{"formula": "CaRhTeO6", "sg": "P312", "xc": "r²SCAN shifted to the HSE06 gap", "long-wavelength refractive index": 2.26, "high-frequency dielectric constant": 5.12, "real part of the complex refractive index at 589 nm": 2.11, "long-wavelength birefringence": 0.409, "birefringence at a wavelength of 589 nm": 1.688, "direct absorption onset at α = 1 μm⁻¹ [eV]": 1.76}
{"formula": "Ca2H3Cl", "sg": "P-3m1", "xc": "r²SCAN shifted to the HSE06 gap", "long-wavelength refractive index": 2.03, "high-frequency dielectric constant": 4.11, "real part of the complex refractive index at 589 nm": 2.14, "long-wavelength birefringence": 0.118, "birefringence at a wavelength of 589 nm": 0.180, "direct absorption onset at α = 1 μm⁻¹ [eV]": 2.89}
{"formula": "C8H7BrO3", "sg": "C2/c", "xc": "r²SCAN+rVV10 shifted to the HSE06 gap", "long-wavelength refractive index": 1.78, "high-frequency dielectric constant": 3.18, "real part of the complex refractive index at 589 nm": 1.84, "long-wavelength birefringence": 0.302, "birefringence at a wavelength of 589 nm": 0.335, "Abbe number Vd": 18}
{"formula": "Cs2AuCl5", "sg": "I4mm", "xc": "r²SCAN+rVV10 shifted to the HSE06 gap", "long-wavelength refractive index": 2.00, "high-frequency dielectric constant": 4.00, "real part of the complex refractive index at 589 nm": 3.46, "long-wavelength birefringence": 0.330, "birefringence at a wavelength of 589 nm": 1.164, "direct absorption onset at α = 1 μm⁻¹ [eV]": 2.06}
{"formula": "Ca2SnVO6", "sg": "P21/c", "xc": "r²SCAN+U shifted to the HSE06 gap", "long-wavelength refractive index": 2.06, "high-frequency dielectric constant": 4.25, "real part of the complex refractive index at 589 nm": 2.13, "long-wavelength birefringence": 0.073, "birefringence at a wavelength of 589 nm": 0.083, "Abbe number Vd": 20}
{"formula": "Sr2ScInSe5", "sg": "Cmc21", "xc": "r²SCAN+rVV10 shifted to the HSE06 gap", "long-wavelength refractive index": 2.56, "high-frequency dielectric constant": 6.56, "real part of the complex refractive index at 589 nm": 2.81, "long-wavelength birefringence": 0.066, "birefringence at a wavelength of 589 nm": 0.113, "direct absorption onset at α = 1 μm⁻¹ [eV]": 2.40}
{"formula": "Fr2LiGdAt6", "sg": "Fm-3m", "xc": "r²SCAN+rVV10 shifted to the HSE06 gap", "long-wavelength refractive index": 2.02, "high-frequency dielectric constant": 4.08, "real part of the complex refractive index at 589 nm": 2.09, "Abbe number Vd": 19, "direct absorption onset at α = 1 μm⁻¹ [eV]": 3.43, "computed optical absorption onset relative to Eg [eV]": 0.07}
{"formula": "Sr4SbAsI2", "sg": "P2/m", "xc": "r²SCAN+rVV10 shifted to the HSE06 gap", "long-wavelength refractive index": 2.40, "high-frequency dielectric constant": 5.77, "real part of the complex refractive index at 589 nm": 2.85, "long-wavelength birefringence": 0.027, "birefringence at a wavelength of 589 nm": 0.220, "direct absorption onset at α = 1 μm⁻¹ [eV]": 2.04}
{"formula": "ZnNiAl4O8", "sg": "R3m", "xc": "r²SCAN+U shifted to the HSE06 gap", "long-wavelength refractive index": 1.76, "high-frequency dielectric constant": 3.10, "real part of the complex refractive index at 589 nm": 1.78, "Abbe number Vd": 57, "direct absorption onset at α = 1 μm⁻¹ [eV]": 4.44, "computed optical absorption onset relative to Eg [eV]": 0.18}
{"formula": "K3La2CeTe6", "sg": "C2/m", "xc": "r²SCAN+rVV10 shifted to the HSE06 gap", "long-wavelength refractive index": 2.25, "high-frequency dielectric constant": 5.06, "real part of the complex refractive index at 589 nm": 2.37, "long-wavelength birefringence": 0.124, "birefringence at a wavelength of 589 nm": 0.160, "direct absorption onset at α = 1 μm⁻¹ [eV]": 3.61}
{"formula": "Li2CaMoCl8", "sg": "P-1", "xc": "r²SCAN+U+rVV10 shifted to the HSE06 gap", "long-wavelength refractive index": 1.91, "high-frequency dielectric constant": 3.66, "real part of the complex refractive index at 589 nm": 2.08, "long-wavelength birefringence": 0.166, "birefringence at a wavelength of 589 nm": 0.406, "direct absorption onset at α = 1 μm⁻¹ [eV]": 1.74}
{"formula": "LuAuS2", "sg": "P63/mmc", "xc": "r²SCAN+rVV10 shifted to the HSE06 gap", "long-wavelength refractive index": 2.42, "high-frequency dielectric constant": 5.84, "real part of the complex refractive index at 589 nm": 2.55, "long-wavelength birefringence": 0.310, "birefringence at a wavelength of 589 nm": 0.354, "direct absorption onset at α = 1 μm⁻¹ [eV]": 3.58}
{"formula": "CaNb2O6", "sg": "P-31m", "observed": "CaNb2O6 (fersmite, Pbcn): refractive index 2.19 (at 589 nm, greatest principal value, natural mineral, about 6 wt% rare-earth oxides and 2 wt% TiO2)", "xc": "r²SCAN shifted to the HSE06 gap", "long-wavelength refractive index": 2.08, "high-frequency dielectric constant": 4.33, "real part of the complex refractive index at 589 nm": 2.14, "long-wavelength birefringence": 0.175, "birefringence at a wavelength of 589 nm": 0.193, "Abbe number Vd": 28}
{"formula": "CaIrF6", "sg": "Fm-3m", "xc": "r²SCAN shifted to the HSE06 gap", "long-wavelength refractive index": 1.48, "high-frequency dielectric constant": 2.18, "real part of the complex refractive index at 589 nm": 1.50, "direct absorption onset at α = 1 μm⁻¹ [eV]": 5.54, "computed optical absorption onset relative to Eg [eV]": 3.55, "direct absorption onset at α = 10 μm⁻¹ [eV]": 6.02}
{"formula": "Cs3TlCe2Te6", "sg": "C2/m", "xc": "r²SCAN+rVV10 shifted to the HSE06 gap", "long-wavelength refractive index": 2.79, "high-frequency dielectric constant": 7.76, "real part of the complex refractive index at 589 nm": 2.62, "long-wavelength birefringence": 0.416, "birefringence at a wavelength of 589 nm": 0.187, "direct absorption onset at α = 1 μm⁻¹ [eV]": 1.12}
{"formula": "MnIBr", "sg": "P21/c", "xc": "r²SCAN+U+rVV10 shifted to the HSE06 gap", "long-wavelength refractive index": 2.06, "high-frequency dielectric constant": 4.25, "real part of the complex refractive index at 589 nm": 2.13, "long-wavelength birefringence": 0.046, "birefringence at a wavelength of 589 nm": 0.054, "Abbe number Vd": 22}
{"formula": "TlIn4Br5", "sg": "Immm", "xc": "r²SCAN+rVV10 shifted to the HSE06 gap", "long-wavelength refractive index": 2.42, "high-frequency dielectric constant": 5.88, "real part of the complex refractive index at 589 nm": 2.71, "long-wavelength birefringence": 0.004, "birefringence at a wavelength of 589 nm": 0.002, "direct absorption onset at α = 1 μm⁻¹ [eV]": 1.75}
{"formula": "Rb2BeO2", "sg": "P21/c", "xc": "r²SCAN shifted to the HSE06 gap", "long-wavelength refractive index": 1.64, "high-frequency dielectric constant": 2.70, "real part of the complex refractive index at 589 nm": 1.66, "long-wavelength birefringence": 0.019, "birefringence at a wavelength of 589 nm": 0.023, "Abbe number Vd": 43}
{"formula": "LiCeF5", "sg": "I41/a", "xc": "r²SCAN shifted to the HSE06 gap", "long-wavelength refractive index": 1.68, "high-frequency dielectric constant": 2.82, "real part of the complex refractive index at 589 nm": 1.72, "long-wavelength birefringence": 0.015, "birefringence at a wavelength of 589 nm": 0.017, "Abbe number Vd": 21}
{"formula": "Bi2CoTiO6", "sg": "Pm", "xc": "r²SCAN+U shifted to the HSE06 gap", "long-wavelength refractive index": 2.29, "high-frequency dielectric constant": 5.24, "real part of the complex refractive index at 589 nm": 2.39, "long-wavelength birefringence": 0.076, "birefringence at a wavelength of 589 nm": 0.092, "direct absorption onset at α = 1 μm⁻¹ [eV]": 3.27}
{"formula": "Pd(BF4)F", "sg": "C2/c", "xc": "r²SCAN+rVV10 shifted to the HSE06 gap", "long-wavelength refractive index": 1.61, "high-frequency dielectric constant": 2.60, "real part of the complex refractive index at 589 nm": 1.65, "long-wavelength birefringence": 0.322, "birefringence at a wavelength of 589 nm": 0.396, "Abbe number Vd": 16}
{"formula": "Rb3TaH8", "sg": "C2/c", "xc": "r²SCAN shifted to the HSE06 gap", "long-wavelength refractive index": 1.73, "high-frequency dielectric constant": 2.98, "real part of the complex refractive index at 589 nm": 1.76, "long-wavelength birefringence": 0.004, "birefringence at a wavelength of 589 nm": 0.009, "Abbe number Vd": 27}
{"formula": "Dy3TmS6", "sg": "R-3", "xc": "r²SCAN+rVV10 shifted to the HSE06 gap", "long-wavelength refractive index": 2.34, "high-frequency dielectric constant": 5.48, "real part of the complex refractive index at 589 nm": 2.46, "long-wavelength birefringence": 0.034, "birefringence at a wavelength of 589 nm": 0.035, "Abbe number Vd": 16}
{"formula": "Al2Sn2Se5", "sg": "C2/m", "xc": "r²SCAN+rVV10 shifted to the HSE06 gap", "long-wavelength refractive index": 2.97, "high-frequency dielectric constant": 8.84, "real part of the complex refractive index at 589 nm": 3.61, "long-wavelength birefringence": 0.625, "birefringence at a wavelength of 589 nm": 1.179, "direct absorption onset at α = 1 μm⁻¹ [eV]": 1.48}